First-principles data

When an O atom (bonded to 2 In and 1 Zn; to 3 In and 1 Zn without the defect; 3.73 Å from the defect) at interstitial H (charge +1; as a hydroxyl; nearest metals Zn at 2.5 Å, In at 2.6 Å, In at 2.6 Å, Zn at 2.7 Å and In at 2.8 Å) in amorphous InZnO_x (In/Zn = 2/1) is calculated with r2SCAN (remark: not checked against measurements; a learned potential made the glass; without the cell's charged background, about 0.2 eV higher per unit of positive charge; with the core hole its sign may differ), the initial-state O 1s core-level binding energy shift relative to the O average in the defect-free film is -0.30 eV and the initial-state chemical shift of the O 1s XPS binding energy from the same atom's defect-free value is -0.13 eV.

We ran r2SCAN on an O atom (bonded to 1 In and 2 Ga; 2.79 Å from the defect) at an O vacancy holding one H (charge -1; as H on metal; the missing O was bonded to 2 Ga and 2 Zn; nearest metals Ga at 1.8 Å, Zn at 2.2 Å, Ga at 2.4 Å, Zn at 3.3 Å and Ga at 3.6 Å) in a-In–Ga–Zn–O with cation ratio In:Ga:Zn = 1:3:2 (remark: not checked against measurements; a learned potential made the glass; metals trap two of the electrons, and in HSE06 such forms are almost never as stable as charge +1; without the cell's charged background, about 0.2 eV higher per unit of positive charge; with the core hole its sign may differ) and found that its initial-state O 1s core-level binding energy shift relative to the O average in the defect-free film is 0.09 eV and its initial-state chemical shift of the O 1s XPS binding energy from the same atom's defect-free value is -0.03 eV.

We ran r2SCAN on an O atom (neighbours Ga at 1.82 Å (which has 4 O), Ga at 1.93 Å (5 O), In at 2.22 Å (2 O); 3.57 Å from the defect) at an O vacancy holding one H (charge -1; as H on metal; the missing O was bonded to 1 In and 2 Ga; nearest metals Ga at 1.8 Å, Ga at 2.0 Å, In at 2.5 Å, Zn at 3.3 Å and Ga at 3.4 Å) in a-In–Ga–Zn–O with cation ratio In:Ga:Zn = 1:4:1 (remark: not checked against measurements; a learned potential made the glass; it may ionize in a larger cell; metals trap two of the electrons, and in HSE06 such forms are almost never as stable as charge +1; without the cell's charged background, about 0.2 eV higher per unit of positive charge; with the core hole its sign may differ) and found that its initial-state O 1s core-level binding energy shift relative to the O average in the defect-free film is -0.61 eV and its initial-state chemical shift of the O 1s XPS binding energy from the same atom's defect-free value is -0.48 eV.

When an O atom (bonded to 3 In and 1 Ga; 2.30 Å from the defect) at an O vacancy (charge 0; the missing O was bonded to 2 In and 1 Ga; nearest metals In at 1.7 Å, In at 1.9 Å, Ga at 2.0 Å, In at 3.6 Å and In at 3.8 Å) in amorphous InGaO_x (In/Ga = 2/1) is calculated with r2SCAN (remark: not checked against measurements; a learned potential made the glass; with the core hole its sign may differ), the initial-state O 1s core-level binding energy shift relative to the O average in the defect-free film is 0.34 eV and the initial-state chemical shift of the O 1s XPS binding energy from the same atom's defect-free value is -0.01 eV.

We ran r2SCAN on an O atom (bonded to 1 Ga and 2 Zn; 3.36 Å from the defect) at an O vacancy holding one H (charge -1; as H on metal; the missing O was bonded to 3 Ga and 1 Zn; nearest metals Ga at 1.6 Å, Ga at 1.7 Å, Ga at 2.3 Å, Zn at 2.6 Å and Ga at 3.4 Å) in amorphous Ga-Zn oxide (Ga:Zn = 5:1) (remark: not checked against measurements; a learned potential made the glass; metals trap two of the electrons; without the cell's charged background, about 0.2 eV higher per unit of positive charge; with the core hole its sign may differ) and found that its initial-state O 1s core-level binding energy shift relative to the O average in the defect-free film is -0.46 eV and its initial-state chemical shift of the O 1s XPS binding energy from the same atom's defect-free value is 0.10 eV.

We ran r2SCAN on an O atom (bonded to 2 In and 1 Zn; 2.89 Å from the defect) at interstitial H (charge -1; as H on metal; nearest metals Zn at 1.6 Å, Ga at 1.7 Å, Ga at 3.2 Å, Ga at 3.5 Å and Zn at 3.6 Å) in amorphous In-Ga-Zn oxide (In:Ga:Zn = 2:3:1) (remark: not checked against measurements; a learned potential made the glass; usually not the lowest form at this charge; without the cell's charged background, about 0.2 eV higher per unit of positive charge; with the core hole its sign may differ) and found that its initial-state O 1s core-level binding energy shift relative to the O average in the defect-free film is -0.40 eV and its initial-state chemical shift of the O 1s XPS binding energy from the same atom's defect-free value is 0.03 eV.

We ran r2SCAN on an O atom (bonded to 1 In, 1 Ga and 1 Zn; 2.83 Å from the defect) at an O vacancy holding two H (charge +2; as one H on metal and a hydroxyl; the missing O was bonded to 3 In and 1 Zn; nearest metals In at 2.1 Å, In at 2.3 Å, Zn at 2.3 Å, In at 2.6 Å and Ga at 3.3 Å) in a-In–Ga–Zn–O with cation ratio In:Ga:Zn = 4:1:1 (remark: not checked against measurements; a learned potential made the glass; without the cell's charged background, about 0.2 eV higher per unit of positive charge; with the core hole its sign may differ) and found that its initial-state O 1s core-level binding energy shift relative to the O average in the defect-free film is 0.71 eV and its initial-state chemical shift of the O 1s XPS binding energy from the same atom's defect-free value is 0.42 eV.

When an O atom (bonded to 4 In; 3.07 Å from the defect) at an O vacancy (charge 0; the missing O was bonded to 3 In and 1 Ga; nearest metals In at 1.5 Å, In at 2.4 Å, Ga at 2.5 Å, In at 2.6 Å and In at 2.8 Å) in amorphous In-Ga oxide (In:Ga = 3:1) is calculated with r2SCAN (remark: not checked against measurements; a learned potential made the glass; it may ionize in a larger cell; includes a lasting rearrangement of the glass; with the core hole its sign may differ), the initial-state O 1s core-level binding energy shift relative to the O average in the defect-free film is 0.02 eV and the initial-state chemical shift of the O 1s XPS binding energy from the same atom's defect-free value is -0.04 eV.

We ran r2SCAN on an O atom (bonded to 1 In, 1 Ga and 2 Zn; 2.91 Å from the defect) at an O vacancy holding one H (charge +1; as H on metal; the missing O was bonded to 2 Ga and 1 Zn; nearest metals Ga at 1.7 Å, Zn at 2.1 Å, Ga at 2.4 Å, Zn at 3.5 Å and Zn at 3.6 Å) in a-In–Ga–Zn–O with cation ratio In:Ga:Zn = 1:1:2 (remark: not checked against measurements; a learned potential made the glass; without the cell's charged background, about 0.2 eV higher per unit of positive charge; with the core hole its sign may differ) and found that its initial-state O 1s core-level binding energy shift relative to the O average in the defect-free film is 0.32 eV and its initial-state chemical shift of the O 1s XPS binding energy from the same atom's defect-free value is 0.09 eV.

We ran r2SCAN on an O atom (bonded to 3 Ga; 2.60 Å from the defect) at interstitial H (charge -1; as H on metal; nearest metals Ga at 1.6 Å, Ga at 2.8 Å, Ga at 2.9 Å, Ga at 3.0 Å and Ga at 3.2 Å) in a-Ga$_{2}$O$_{3}$ (remark: not checked against measurements; a learned potential made the glass; usually not the lowest form at this charge; without the cell's charged background, about 0.2 eV higher per unit of positive charge; with the core hole its sign may differ) and found that its initial-state O 1s core-level binding energy shift relative to the O average in the defect-free film is -0.02 eV and its initial-state chemical shift of the O 1s XPS binding energy from the same atom's defect-free value is -0.56 eV.

When an O atom (bonded to 4 Zn; 2.64 Å from the defect) at interstitial H (charge -1; as H on metal; nearest metals Zn at 1.7 Å, Zn at 1.7 Å, Zn at 2.1 Å, Zn at 2.6 Å and In at 3.1 Å) in amorphous InZnO_x (In/Zn = 1/5) is calculated with r2SCAN (remark: not checked against measurements; a learned potential made the glass; usually not the lowest form at this charge; without the cell's charged background, about 0.2 eV higher per unit of positive charge; with the core hole its sign may differ), the initial-state O 1s core-level binding energy shift relative to the O average in the defect-free film is 0.17 eV and the initial-state chemical shift of the O 1s XPS binding energy from the same atom's defect-free value is -0.02 eV.

When an O atom (bonded to 1 In and 2 Zn; 2.53 Å from the defect) at an O vacancy with one H 2.0 Å away (charge -1; as H on metal; the missing O was bonded to 1 In and 3 Zn; the metals nearest to the vacant site are In at 1.6 Å, Zn at 1.9 Å, Zn at 2.1 Å, Zn at 2.6 Å and Zn at 3.3 Å) in amorphous InZnO_x (In/Zn = 1/1) is calculated with r2SCAN (remark: not checked against measurements; a learned potential made the glass; it may ionize in a larger cell; metals trap two of the electrons, and in HSE06 such forms are almost never as stable as charge +1; without the cell's charged background, about 0.2 eV higher per unit of positive charge; with the core hole its sign may differ), the initial-state O 1s core-level binding energy shift relative to the O average in the defect-free film is -0.36 eV and the initial-state chemical shift of the O 1s XPS binding energy from the same atom's defect-free value is 0.14 eV.

When an O atom (bonded to 3 Ga; 3.41 Å from the defect) at an O vacancy (charge 0; the missing O was bonded to 3 Ga; nearest metals Ga at 1.4 Å, Ga at 1.7 Å, Ga at 2.8 Å, Ga at 3.1 Å and Ga at 3.3 Å) in amorphous InGaO_x (In/Ga = 1/5) is calculated with r2SCAN (remark: not checked against measurements; a learned potential made the glass; includes a lasting rearrangement of the glass; with the core hole its sign may differ), the initial-state O 1s core-level binding energy shift relative to the O average in the defect-free film is -0.70 eV and the initial-state chemical shift of the O 1s XPS binding energy from the same atom's defect-free value is 0.02 eV.

We ran r2SCAN on an O atom (bonded to 1 In, 1 Ga and 1 Zn; 3.16 Å from the defect) at an O vacancy (charge 0; the missing O was bonded to 2 In and 2 Zn; nearest metals Zn at 1.8 Å, In at 1.9 Å, Zn at 2.1 Å, In at 2.4 Å and Ga at 3.4 Å) in amorphous In-Ga-Zn oxide (In:Ga:Zn = 4:2:3) (remark: not checked against measurements; a learned potential made the glass; with the core hole its sign may differ) and found that its initial-state O 1s core-level binding energy shift relative to the O average in the defect-free film is -0.25 eV and its initial-state chemical shift of the O 1s XPS binding energy from the same atom's defect-free value is 0.17 eV.

We ran r2SCAN on an O atom (bonded to 2 In and 2 Zn; 3.56 Å from the defect) at interstitial H (charge -1; as a hydroxyl; nearest metals In at 2.3 Å, In at 2.5 Å, Zn at 2.5 Å, Zn at 2.6 Å and Zn at 2.7 Å) in amorphous In-Ga-Zn oxide (In:Ga:Zn = 2:1:3) (remark: not checked against measurements; a learned potential made the glass; metals trap two of the electrons, and in HSE06 such forms are almost never as stable as charge +1; without the cell's charged background, about 0.2 eV higher per unit of positive charge; with the core hole its sign may differ) and found that its initial-state O 1s core-level binding energy shift relative to the O average in the defect-free film is 0.28 eV and its initial-state chemical shift of the O 1s XPS binding energy from the same atom's defect-free value is 0.01 eV.

We ran r2SCAN on an O atom (bonded to 1 In and 3 Ga; 2.62 Å from the defect) at interstitial H (charge +1; as a hydroxyl; nearest metals Ga at 2.3 Å, In at 2.4 Å, In at 2.6 Å, Ga at 2.7 Å and In at 2.9 Å) in amorphous In-Ga oxide (In:Ga = 1:2) (remark: not checked against measurements; a learned potential made the glass; without the cell's charged background, about 0.2 eV higher per unit of positive charge; with the core hole its sign may differ) and found that its initial-state O 1s core-level binding energy shift relative to the O average in the defect-free film is 0.34 eV and its initial-state chemical shift of the O 1s XPS binding energy from the same atom's defect-free value is 0.22 eV.

When an O atom (bonded to 2 In and 1 Zn; 2.61 Å from the defect) at interstitial H (charge -1; as H on metal; nearest metals Zn at 1.6 Å, In at 2.1 Å, In at 2.6 Å, In at 3.0 Å and In at 3.4 Å) in a-In–Ga–Zn–O with cation ratio In:Ga:Zn = 2:1:2 is calculated with r2SCAN (remark: not checked against measurements; a learned potential made the glass; usually not the lowest form at this charge; without the cell's charged background, about 0.2 eV higher per unit of positive charge; with the core hole its sign may differ), the initial-state O 1s core-level binding energy shift relative to the O average in the defect-free film is -0.57 eV and the initial-state chemical shift of the O 1s XPS binding energy from the same atom's defect-free value is -0.22 eV.

When an O atom (bonded to 3 Ga; 2.73 Å from the defect) at an O vacancy (charge +2; the missing O was bonded to 1 In and 3 Ga; nearest metals Ga at 2.2 Å, Ga at 2.3 Å, Ga at 2.3 Å, In at 2.7 Å and Ga at 3.0 Å) in amorphous InGaO_x (In/Ga = 1/1) is calculated with r2SCAN (remark: not checked against measurements; a learned potential made the glass; without the cell's charged background, about 0.2 eV higher per unit of positive charge; with the core hole its sign may differ), the initial-state O 1s core-level binding energy shift relative to the O average in the defect-free film is 1.18 eV and the initial-state chemical shift of the O 1s XPS binding energy from the same atom's defect-free value is 0.65 eV.

When an O atom (bonded to 3 In and 1 Ga; 3.29 Å from the defect) at an O vacancy (charge +2; the missing O was bonded to 2 In and 1 Ga; nearest metals Ga at 2.1 Å, In at 2.2 Å, In at 2.3 Å, In at 3.2 Å and Zn at 3.3 Å) in a-In–Ga–Zn–O with cation ratio In:Ga:Zn = 3:1:1 is calculated with r2SCAN (remark: not checked against measurements; a learned potential made the glass; includes a lasting rearrangement of the glass; without the cell's charged background, about 0.2 eV higher per unit of positive charge; with the core hole its sign may differ), the initial-state O 1s core-level binding energy shift relative to the O average in the defect-free film is 0.36 eV and the initial-state chemical shift of the O 1s XPS binding energy from the same atom's defect-free value is 0.13 eV.

We ran r2SCAN on an O atom (bonded to 3 In and 1 Ga; 3.82 Å from the defect) at an O vacancy holding two H (charge 0; as two H on metals; the missing O was bonded to 1 In and 2 Ga; nearest metals Ga at 2.1 Å, In at 2.1 Å, Ga at 2.4 Å, Ga at 3.2 Å and In at 3.7 Å) in a-In–Ga–Zn–O with cation ratio In:Ga:Zn = 3:2:1 (remark: not checked against measurements; a learned potential made the glass; with the core hole its sign may differ) and found that its initial-state O 1s core-level binding energy shift relative to the O average in the defect-free film is 0.15 eV and its initial-state chemical shift of the O 1s XPS binding energy from the same atom's defect-free value is 0.01 eV.

We ran r2SCAN on an O atom (bonded to 3 Ga; 3.74 Å from the defect) at an O vacancy (charge +2; the missing O was bonded to 2 Ga and 2 Zn; nearest metals Ga at 1.8 Å, Ga at 2.0 Å, Zn at 2.1 Å, Zn at 2.6 Å and Zn at 3.4 Å) in amorphous GaZnO_x (Ga/Zn = 1/1) (remark: not checked against measurements; a learned potential made the glass; without the cell's charged background, about 0.2 eV higher per unit of positive charge; with the core hole its sign may differ) and found that its initial-state O 1s core-level binding energy shift relative to the O average in the defect-free film is 0.55 eV and its initial-state chemical shift of the O 1s XPS binding energy from the same atom's defect-free value is 0.64 eV.

When an O atom (bonded to 1 Ga and 3 Zn; 3.87 Å from the defect) at an O vacancy (charge +2; the missing O was bonded to 3 In; nearest metals In at 2.5 Å, In at 2.6 Å, In at 3.0 Å, Zn at 3.2 Å and Zn at 3.4 Å) in a-In–Ga–Zn–O with cation ratio In:Ga:Zn = 3:1:2 is calculated with r2SCAN (remark: not checked against measurements; a learned potential made the glass; without the cell's charged background, about 0.2 eV higher per unit of positive charge; with the core hole its sign may differ), the initial-state O 1s core-level binding energy shift relative to the O average in the defect-free film is -0.39 eV and the initial-state chemical shift of the O 1s XPS binding energy from the same atom's defect-free value is -0.12 eV.

We ran r2SCAN on an O atom (bonded to 2 Ga and 1 Zn; 3.24 Å from the defect) at an O vacancy holding one H (charge -1; as H on metal; the missing O was bonded to 2 Ga and 1 Zn; nearest metals Ga at 1.4 Å, Ga at 2.1 Å, Zn at 2.6 Å, Ga at 2.9 Å and Ga at 3.1 Å) in amorphous In-Ga-Zn oxide (In:Ga:Zn = 1:2:1) (remark: not checked against measurements; a learned potential made the glass; it may ionize in a larger cell; metals trap two of the electrons, and in HSE06 such forms are almost never as stable as charge +1; without the cell's charged background, about 0.2 eV higher per unit of positive charge; with the core hole its sign may differ) and found that its initial-state O 1s core-level binding energy shift relative to the O average in the defect-free film is -0.07 eV and its initial-state chemical shift of the O 1s XPS binding energy from the same atom's defect-free value is 0.05 eV.

When an O atom (bonded to 2 In and 1 Ga; 2.96 Å from the defect) at an O vacancy with one H 2.6 Å away (charge -1; as H on metal; the missing O was bonded to 2 In and 2 Zn; the metals nearest to the vacant site are In at 1.6 Å, In at 2.0 Å, Zn at 2.2 Å, Zn at 2.3 Å and Ga at 3.4 Å) in low-density a-InGaZnO$_{4}$ (ρ = 5.24 g/cm³) is calculated with r2SCAN (remark: not checked against measurements; a learned potential made the glass; metals trap two of the electrons, and in HSE06 such forms are almost never as stable as charge +1; without the cell's charged background, about 0.2 eV higher per unit of positive charge; with the core hole its sign may differ), the initial-state O 1s core-level binding energy shift relative to the O average in the defect-free film is -0.07 eV and the initial-state chemical shift of the O 1s XPS binding energy from the same atom's defect-free value is -0.07 eV.

We ran r2SCAN on an O atom (bonded to 4 Ga; 2.79 Å from the defect) at an O vacancy holding one H (charge +1; as H on metal; the missing O was bonded to 2 Ga and 1 Zn; nearest metals Ga at 1.7 Å, Zn at 3.0 Å, Ga at 3.0 Å, Ga at 3.2 Å and Ga at 3.5 Å) in amorphous GaZnO_x (Ga/Zn = 2/1) (remark: not checked against measurements; a learned potential made the glass; includes a lasting rearrangement of the glass; without the cell's charged background, about 0.2 eV higher per unit of positive charge; with the core hole its sign may differ) and found that its initial-state O 1s core-level binding energy shift relative to the O average in the defect-free film is 0.12 eV and its initial-state chemical shift of the O 1s XPS binding energy from the same atom's defect-free value is -0.10 eV.

When an O atom (bonded to 1 In and 3 Zn; 3.92 Å from the defect) at interstitial H (charge -1; as a hydroxyl; nearest metals Zn at 2.6 Å, In at 2.6 Å, Ga at 2.6 Å, Zn at 2.6 Å and Ga at 2.7 Å) in a-In–Ga–Zn–O with cation ratio In:Ga:Zn = 5:1:3 is calculated with r2SCAN (remark: not checked against measurements; a learned potential made the glass; it may ionize in a larger cell; metals trap two of the electrons, and in HSE06 such forms are almost never as stable as charge +1; includes a lasting rearrangement of the glass; without the cell's charged background, about 0.2 eV higher per unit of positive charge; with the core hole its sign may differ), the initial-state O 1s core-level binding energy shift relative to the O average in the defect-free film is 0.00 eV and the initial-state chemical shift of the O 1s XPS binding energy from the same atom's defect-free value is 0.03 eV.

When an O atom (neighbours Ga at 1.85 Å (which has 4 O), Zn at 2.09 Å (5 O), In at 2.10 Å (4 O); 3.0 Å from the defect) at an O vacancy holding one H (charge +1; as H on metal; the missing O was bonded to 3 In and 1 Ga; nearest metals Ga at 1.9 Å, In at 2.3 Å, In at 2.5 Å, In at 2.8 Å and In at 3.5 Å) in a-In–Ga–Zn–O with cation ratio In:Ga:Zn = 10:1:1 is calculated with r2SCAN (remark: not checked against measurements; a learned potential made the glass; without the cell's charged background, about 0.2 eV higher per unit of positive charge; with the core hole its sign may differ), the initial-state O 1s core-level binding energy shift relative to the O average in the defect-free film is 0.53 eV and the initial-state chemical shift of the O 1s XPS binding energy from the same atom's defect-free value is 0.37 eV.

We ran r2SCAN on an O atom (bonded to 1 Ga and 2 Zn; 3.30 Å from the defect) at an O vacancy (charge 0; the missing O was bonded to 1 Ga and 3 Zn; nearest metals Ga at 1.6 Å, Zn at 1.7 Å, Zn at 1.8 Å, Zn at 2.7 Å and Zn at 3.0 Å) in amorphous In-Ga-Zn oxide (In:Ga:Zn = 1:3:6) (remark: not checked against measurements; a learned potential made the glass; with the core hole its sign may differ) and found that its initial-state O 1s core-level binding energy shift relative to the O average in the defect-free film is -0.28 eV and its initial-state chemical shift of the O 1s XPS binding energy from the same atom's defect-free value is -0.04 eV.

When an O atom (bonded to 2 Ga and 1 Zn; 3.31 Å from the defect) at an O vacancy with one H 2.5 Å away (charge -1; as H on metal; the missing O was bonded to 1 Ga and 3 Zn; the metals nearest to the vacant site are Ga at 1.6 Å, Zn at 1.6 Å, Zn at 1.7 Å, Zn at 2.5 Å and Ga at 3.2 Å) in amorphous GaZnO_x (Ga/Zn = 1/5) is calculated with r2SCAN (remark: not checked against measurements; a learned potential made the glass; metals trap two of the electrons, and in HSE06 such forms are almost never as stable as charge +1; without the cell's charged background, about 0.2 eV higher per unit of positive charge; with the core hole its sign may differ), the initial-state O 1s core-level binding energy shift relative to the O average in the defect-free film is -0.39 eV and the initial-state chemical shift of the O 1s XPS binding energy from the same atom's defect-free value is -0.40 eV.

We ran r2SCAN on an O atom (bonded to 2 In and 3 Zn; 3.89 Å from the defect) at interstitial H (charge -1; as a hydroxyl; nearest metals Zn at 2.7 Å, In at 2.7 Å, Zn at 2.8 Å, Zn at 3.1 Å and Zn at 3.1 Å) in amorphous In-Zn oxide (In:Zn = 1:2) (remark: not checked against measurements; a learned potential made the glass; it may ionize in a larger cell; metals trap two of the electrons, and in HSE06 such forms are almost never as stable as charge +1; includes a lasting rearrangement of the glass; without the cell's charged background, about 0.2 eV higher per unit of positive charge; with the core hole its sign may differ) and found that its initial-state O 1s core-level binding energy shift relative to the O average in the defect-free film is 0.33 eV and its initial-state chemical shift of the O 1s XPS binding energy from the same atom's defect-free value is 0.01 eV.

We ran r2SCAN on an O atom (bonded to 1 Ga and 3 Zn; 2.99 Å from the defect) at an O vacancy holding two H (charge 0; as two H on metals; the missing O was bonded to 1 Ga and 3 Zn; nearest metals Ga at 1.7 Å, Zn at 2.2 Å, Zn at 2.4 Å, Zn at 2.5 Å and Zn at 3.3 Å) in amorphous GaZnO_x (Ga/Zn = 1/2) (remark: not checked against measurements; a learned potential made the glass; includes a lasting rearrangement of the glass; with the core hole its sign may differ) and found that its initial-state O 1s core-level binding energy shift relative to the O average in the defect-free film is 0.31 eV and its initial-state chemical shift of the O 1s XPS binding energy from the same atom's defect-free value is 0.06 eV.

We ran r2SCAN on an O atom (bonded to 4 In; 3.15 Å from the defect) at interstitial H (charge -1; as H on metal; nearest metals In at 1.7 Å, In at 3.1 Å, In at 3.1 Å, In at 3.2 Å and In at 3.5 Å) in a-In$_{2}$O$_{3}$ (remark: not checked against measurements; a learned potential made the glass; usually not the lowest form at this charge; includes a lasting rearrangement of the glass; without the cell's charged background, about 0.2 eV higher per unit of positive charge; with the core hole its sign may differ) and found that its initial-state O 1s core-level binding energy shift relative to the O average in the defect-free film is 0.14 eV and its initial-state chemical shift of the O 1s XPS binding energy from the same atom's defect-free value is -0.22 eV.